{"formula": "RuLa₂NaO₆", "sg": "P2₁/c, #14", "case": "(10-2) surface", "xc": "DFT-r2SCAN", "surface energy per unit area [J m-2]": 1.06}
{"formula": "Zn₂Pd₃Mg₃", "sg": "R3m, #160", "case": "(10-11) surface", "xc": "DFT-r2SCAN", "surface energy per unit area [J m-2]": 1.08}
{"formula": "Ni7PdSi8", "sg": "P-1", "case": "(11-2) surface, no spin", "xc": "DFT-PBEsol", "surface energy per unit area [J m-2]": 1.92}
{"formula": "niobium monophosphide (NbP)", "sg": "I4₁md, #109", "case": "(107) surface", "xc": "DFT-PBEsol", "surface energy per unit area [J m-2]": 2.58}
{"formula": "TlSe-type GaInSe₂", "case": "(100) surface", "xc": "RPBE", "remark": "perhaps lowered by a distortion", "surface energy per unit area [J m-2]": 0.05}
{"formula": "MoNdBO₆", "sg": "P2₁/c, #14", "case": "(011) surface", "xc": "DFT-r2SCAN", "surface energy per unit area [J m-2]": 0.70}
{"formula": "V6CoPd", "sg": "Pm-3", "case": "(210) surface", "xc": "DFT-r2SCAN", "surface energy per unit area [J m-2]": 2.74}
{"formula": "GaIrNb₆", "sg": "Pm-3, #200", "case": "(211) surface", "xc": "DFT-r2SCAN", "surface energy per unit area [J m-2]": 2.47}
{"formula": "RuLuO₄", "sg": "P2₁/c, #14", "case": "(11-1) surface", "xc": "DFT-r2SCAN", "surface energy per unit area [J m-2]": 0.95}
{"formula": "PtCs", "sg": "P6₃/mmc, #194", "case": "(21-30) surface", "xc": "DFT-r2SCAN", "surface energy per unit area [J m-2]": 0.31}
{"formula": "Al5As3Se3", "sg": "Cm", "case": "(110) surface", "xc": "DFT-r2SCAN", "surface energy per unit area [J m-2]": 0.72}
{"formula": "HgBiSb", "sg": "P3m1", "case": "(11-20) surface", "xc": "DFT-r2SCAN", "surface energy per unit area [J m-2]": 0.28}
{"formula": "NaNd3MnTi3O12", "sg": "P1", "case": "(11-2) surface", "xc": "DFT-r2SCAN", "remark": "may be polar", "surface energy per unit area [J m-2]": 1.26}
{"formula": "Mo₇Zr₄TeO₃₂", "sg": "P1, #1", "case": "(101) surface", "xc": "DFT-r2SCAN", "surface energy per unit area [J m-2]": 0.65}
{"formula": "GdFeNi4", "sg": "P-6m2", "case": "(21-32) surface", "xc": "DFT-r2SCAN", "surface energy per unit area [J m-2]": 2.00}
{"formula": "Al₂Fe₃Ge", "sg": "C2/m, #12", "case": "(10-1) surface", "xc": "r2SCAN+rVV10", "surface energy per unit area [J m-2]": 1.63}
{"formula": "NaPt4Si4", "sg": "I422", "case": "(210) surface", "xc": "DFT-r2SCAN", "surface energy per unit area [J m-2]": 1.19}
{"formula": "L12 Pd₃Fe", "sg": "Pm-3m, #221", "case": "(100) surface", "xc": "DFT-r2SCAN", "surface energy per unit area [J m-2]": 1.85}
{"formula": "Hg₃Gd", "sg": "P6₃/mmc, #194", "case": "(10-10) surface", "xc": "DFT-r2SCAN", "surface energy per unit area [J m-2]": 0.61}
{"formula": "AlAu₄Cu₅", "sg": "P4/m, #83", "case": "(121) surface", "xc": "DFT-r2SCAN", "surface energy per unit area [J m-2]": 1.16}
{"formula": "BaCu2GeS4", "sg": "I-42m", "case": "(001) surface", "xc": "DFT-r2SCAN", "surface energy per unit area [J m-2]": 0.32}
{"formula": "Ga₇CuSi₈O₂₈", "sg": "P1, #1", "case": "(10-1) surface", "xc": "DFT-r2SCAN", "remark": "may be polar", "surface energy per unit area [J m-2]": 1.10}
{"formula": "Ni18MnO20", "sg": "I4/mmm", "case": "(103) surface", "xc": "r2SCAN+U", "remark": "may be polar", "surface energy per unit area [J m-2]": 2.69}
{"formula": "Bi₃Sb", "sg": "R3m, #160", "case": "(0001) surface", "xc": "r2SCAN+rVV10", "surface energy per unit area [J m-2]": 0.32}
{"formula": "Ga₈Gd₇PrO₂₄", "sg": "Cm, #8", "case": "(20-1) surface", "xc": "DFT-r2SCAN", "surface energy per unit area [J m-2]": 1.52}
{"formula": "Nd2TeS2", "sg": "P-3m1", "case": "(01-11) surface", "xc": "DFT-r2SCAN", "surface energy per unit area [J m-2]": 0.47}
{"formula": "GaZnAgS₃", "sg": "Cm, #8", "case": "(51-2) surface", "xc": "DFT-r2SCAN", "surface energy per unit area [J m-2]": 0.49}
{"formula": "Mn₂SrP₂", "sg": "I4/mmm, #139", "case": "(001) surface", "xc": "DFT-r2SCAN", "remark": "may be polar", "surface energy per unit area [J m-2]": 1.31}
{"formula": "Ga₆Sr₂O₁₁", "sg": "Pnnm, #58", "case": "(011) surface", "xc": "DFT-r2SCAN", "remark": "may be polar", "surface energy per unit area [J m-2]": 1.44}
{"formula": "B2 nickel monosilicide", "sg": "Pm-3m, #221", "case": "(110) surface, non-spin-polarized", "xc": "DFT-r2SCAN", "surface energy per unit area [J m-2]": 0.53}
{"formula": "CuBi₂KS₄", "sg": "Cmc2₁, #36", "case": "(001) surface", "xc": "r2SCAN+rVV10", "surface energy per unit area [J m-2]": 0.43}
{"formula": "CrVO4-type vanadium(III) orthophosphate", "sg": "Cmcm, #63", "case": "(112) surface", "xc": "r2SCAN+U+rVV10", "surface energy per unit area [J m-2]": 1.03}